Slip by [001] on (110) in CuPd (space group Pm-3m) was studied in LDA on r2SCAN geometries (remark: not checked against measurements; the true top may lie between two points), where its unstable stacking-fault energy, also relaxed sideways equals 488 mJ/m².